NO adsorbed on 4H-SiC(0001), with one H on each top Si atom (coverage 1.02 per nm², reacted: NOH (with H from the surface, on Si)) was studied in rev-vdW-DF2//r2SCAN+rVV10 (remark: not checked against measurements; other products may be lower), where its energy change on reactive adsorption of the gas-phase molecule (negative if exothermic) equals -1.19 eV.
3-hexyne adsorbed on AlN(0001) with 75% of the surface Al atoms bearing NH2 and 25% bearing NH3 (surface cell area 1.00 nm²) was studied in transition-state theory on optB88-vdW//r2SCAN+rVV10 (remark: not checked against measurements; the polar slab has an unscreened field), where its activation energy of non-dissociative desorption at 250 °C (Arrhenius) equals 0.55 eV, its log10 of the rate constant for non-dissociative desorption in s⁻¹ at 150 °C equals 10.1, its log10 of the rate constant for non-dissociative desorption in s⁻¹ at 250 °C equals 11.4, its log10 of the rate constant for non-dissociative desorption in s⁻¹ at 350 °C equals 12.2 and its log10 of the rate constant for non-dissociative desorption in s⁻¹ at 450 °C equals 12.8.
A Ga atom (bonded to 4 O; 3.86 Å from the defect) at an O vacancy (charge +2; the missing O was bonded to 2 In and 1 Zn; nearest metals Zn at 2.4 Å, Zn at 2.8 Å, In at 2.9 Å, Ga at 3.9 Å and Zn at 4.0 Å) in underdense amorphous InGaZnO4 of density 4.75 g/cm³ was studied in DFT (r2SCAN) (remark: such values missed their lab check; a learned potential made the glass; includes a lasting rearrangement of the glass), where its ⁷¹Ga NMR quadrupolar coupling parameter C_Q equals 23.1 MHz and its EFG asymmetry parameter η equals 0.48.
a polar tetragonal (P4mm) KNbO3(001) slab between the (001) faces of two short-circuited palladium electrodes (17 cation planes thick, ending in NbO2, fcc Pd strained to fit the film, abrupt single-domain model) was studied in PBEsol on r2SCAN+rVV10 geometries (remark: not checked against measurements; sensitive to the k-mesh; carriers spilled into the film in r2SCAN+rVV10, so barriers and fields reflect a pinned band edge, not the interface), where its out-of-plane E-field in the film (negative if depolarizing) equals -1.1 MV/cm.
Within ωB97M-V//ωB97X-D3(BJ), the gas-phase dissociation GeCl2(NMe2)⁺ → GeCl2⁺ + NMe2 (remark: not checked against measurements) is found to have an E_diss at 0 K of 3.91 eV.
the titanium–silver neutral-atom pair in isolation (state: lowest found, energy reference: free atoms) was studied in scalar-relativistic CCSD(T) (remark: not checked against measurements; less sure, as one determinant describes the pair poorly), where its potential energy of interaction with the atoms 2.2 Å apart equals -0.466 eV.
The reaction Mo(PhEt)2 → Mo(PhEt)* + PhEt (with further changes of bonds; Mo(PhEt)2 = bis(ethylbenzene)molybdenum) on Si(100)-(2×1) with H-Si-Si-H surface dimers (one H per dimer atom) (10 Pa gas pressure, 1.18 nm² cell) was studied in transition-state theory on rev-vdW-DF2//r2SCAN+rVV10 (remark: this method missed its lab check on sticking probabilities; a lower path may exist; a structure isn't fully relaxed; from a constrained structure, not a true saddle; with estimated vibrations), where its log10 of the reaction probability at 250 °C equals -18.6.
A Ga atom (bonded to 4 O; 2.75 Å from the defect) at interstitial H (charge +1; as a hydroxyl; nearest metals Ga at 2.4 Å, Zn at 2.6 Å, In at 2.6 Å, Ga at 2.7 Å and Zn at 2.9 Å) in amorphous InGaZnO_x (In/Ga/Zn molar ratio 1/3/2) was studied in DFT (r2SCAN) (remark: not checked against measurements; a learned potential made the glass; without the cell's charged background, about 0.2 eV higher per unit of positive charge; with the core hole its sign may differ), where its initial-state Ga 1s binding energy relative to the average for gallium in the defect-free film equals 0.19 eV and its Ga 1s binding energy shift without final-state effects, relative to the same atom in the absence of the defect equals 0.03 eV.
An In atom (bonded to 6 O at 2.08 to 2.42 Å; 3.3 Å from the defect's centre; 4.4 Å into the amorphous InGaZnO4 from the interface) at a Ga vacancy with added 2 H (charge -1; 2.0 Å into the amorphous InGaZnO4 from the interface) in a stack of bilayer of a-Al2O3 on top of a-InGaZnO4 was studied in HSE06 ΔSCF (remark: atoms' shifts narrowly missed their lab check; one small model of the interface; includes a wider rearrangement of the stack; a lower structure may be missing), where its In 3d core-level shift (CLS) referenced to the same atom in the defect-free cell equals -0.39 eV.
NH3/Pt(111) was studied in detailed balance with unit sticking on r2SCAN+rVV10//rev-vdW-DF2 (remark: the same calculation in rev-vdW-DF2 missed its lab check on binding energies), where its desorption rate constant at 200 °C, log10(k/s⁻¹) equals 2.0, its desorption rate constant at 300 °C, log10(k/s⁻¹) equals 4.3 and its desorption rate constant at 400 °C, log10(k/s⁻¹) equals 5.8.
the gas-phase reaction Ga(iPr)Cl2 → GaCl2 + iPr was studied in PBE0-D3(BJ) (remark: not checked against measurements), where its bond dissociation enthalpy at 298 K equals 267.4 kJ mol⁻¹ and its reaction entropy at 298 K and 1 bar equals 184 J/(mol K).
Within r2SCAN+rVV10, a shorted capacitor of polar (Pca21) Hf0.5Zr0.5O2 (001) between W(110) electrodes (8 cation planes thick, ordered alloy, bcc W strained to fit the film, abrupt single-domain model, polarization counted from cubic fluorite, with Nb in place of all the outermost cations and 1/2 O added for each outermost cation at its top interface, polarized away from the top interface, planes counted from the interface that the polarization points away from) (remark: not checked against measurements) is found to have a LDOS at E_F (cation plane 1) of 0.29 per eV per cation, a LDOS at E_F (cation plane 2) of 0.0089 per eV per cation, a LDOS at E_F (cation plane 3) of 0.00046 per eV per cation, a LDOS at E_F (cation plane 4) of 4.4e-05 per eV per cation, a LDOS at E_F (cation plane 5) of 5.5e-05 per eV per cation and a LDOS at E_F (cation plane 6) of 0.00059 per eV per cation.
Within ωB97M-V/SMD//B3LYP-D4 with no outer waters, [IrCl6]²⁻ dissolved in water (octahedral, S = 1/2) is found to have a WBI_min(Ir–Cl) of 0.53 and a largest WBI among the Ir–Cl bonds of 0.54.
Within DFT (LDA), α-PbO2-type TiO2 with 4 Al for Ti and 2 O vacancies in 16 formula units (energetically preferred among sampled configurations, mechanically free) (remark: the same calculation in r2SCAN+rVV10 missed its lab check; these methods wrongly put other TiO2 phases below rutile; the α-PbO2-type cell's phonons weren't tested) is found to have an energy with the rutile phase taken as zero of 40.6 meV per formula unit.
a free-standing (001) film of 6 cation layers cut from polar orthorhombic (Pca21) HfO2 (polar axis c, with 1 HF taken up on each face per 26 Å² cell, faces named by its polarization as cut) was studied in one-shot HSE06 on r2SCAN+rVV10 orbitals and geometries (remark: not checked against measurements; the film left that phase as it relaxed, and what it became depends on the search; sensitive to the arrangement of H; the k-mesh can miss a band edge), where its ionisation energy E_I on the P+ side equals 8.12 eV, its ionization energy (IE) at the face with negative polarization charge equals 7.04 eV, its electron affinity (positive polarization face) equals 2.58 eV, its E_ea (negatively polarised face) equals 1.49 eV and its calculated band gap E_g (counting any surface states) equals 5.5 eV.
Within PBEsol ΔSCF on r2SCAN geometries, a Hf atom (bonded to 6 O at 2.03 to 2.33 Å; 2.9 Å into the monoclinic HfO2(010) from the electrode's outer plane) in a stack of monoclinic HfO2(010) between Mo(110) electrodes (remark: atoms' shifts narrowly missed their lab check; one small model of the interface; a final state screened by an electron from the metal, up to 1 eV under the poorly screened one; the oxide's binding energies are probably too high) is found to have a ΔBE (Hf 4f, Fermi-referenced solid minus vacuum-referenced HfF4 gas) of -8.92 eV.